Computed values

Formula & Space group & System & Method & Remark & Result & experimental value \\
\hline
2H-MoTe2 & P63/mmc & Cl on Te's site & HSE06 hybrid DFT & a less sure level; a lower state may be missing; this method missed its lab check & E(+/0) - E$_{VBM}$ 0.84 eV; donor ionization energy (+/0) 0.37 eV & - \\
zinc-blende GaAs & F-43m & Co on Ga's site & HSE06 hybrid DFT & spin-orbit coupling matters here, and is left out; may be too deep; less sure for a partly filled d or f shell; this method missed its lab check & acceptor ionization energy (0/-) 0.14 eV; E$_{CBM}$ - E(0/-) 1.21 eV & GaAs (F-43m): defect level above the valence band = 0.16 eV (for Co, acceptor), defect level above the valence band = 0.14 eV (for Co, acceptor, optical ionization energy, infrared photoionization absorption) \\
beta-silicon nitride & - & $\mathrm{As_{i}}$ defect & DD-RSH-CAM & a lower state may be missing; the carriers may be the host's own; a charge may not be stable; this method missed its lab check & E(3+/2+) - E$_{VBM}$ 0.56 eV; E$_{CBM}$ - E(3+/2+) 6.33 eV & - \\
InP (indium phosphide) & - & $\mathrm{Ge_{P}}$ defect & DD-RSH-CAM & a charge may not be stable; this method missed its lab check & E(+/0) - E$_{VBM}$ 0.05 eV; donor ionization energy (+/0) 1.40 eV & - \\
wurtzite InN & P63mc & interstitial Na & HSE06 + a hydrogenic model with r2SCAN's band mass & an unsure finite-size correction; a lower state may be missing; this method missed its lab check & E(+/0) - E$_{VBM}$ 0.68 eV; donor ionization energy (+/0) 0.00 eV & - \\
3C-SiC & F-43m & interstitial Ta & r2SCAN with HSE06 band edges & a lower state may be missing; spin-orbit coupling matters here, and is left out; less sure for a partly filled d or f shell; an unsure finite-size correction; a charge may not be stable & E(5+/4+) - E$_{VBM}$ 0.44 eV; E$_{CBM}$ - E(5+/4+) 1.79 eV; E(4+/3+) - E$_{VBM}$ 0.55 eV; E$_{CBM}$ - E(4+/3+) 1.67 eV & - \\
O interstitial in amorphous In-Ga-Zn-O (In:Ga:Zn = 1:4:1) & - & site whose q = 0 optimized structure is a peroxide, cation distances 1.90 Å (Ga) and 2.00 Å (Zn) for one O, 2.00 and 2.18 Å (both Ga) for the other & r2SCAN meta-GGA & a learned potential made the glass; not checked against measurements, and a related check on crystals missed; one site in one model & E(0/2-) - E$_{VBM}$ 0.31 eV & - \\
Ti_ad on free-standing monolayer PdS$_2$ (pentagonal) & - & - & r2SCAN+rVV10+SOC & such values missed their lab check & E(+/0) - E$_{VBM}$ -0.92 eV; donor ionization energy (+/0) 2.33 eV; (+1/0) charge transition level relative to the vacuum level -6.66 eV; acceptor ionization energy (0/-) 1.23 eV; E$_{CBM}$ - E(0/-) 0.19 eV; (0/-1) charge transition level relative to the vacuum level -4.52 eV & - \\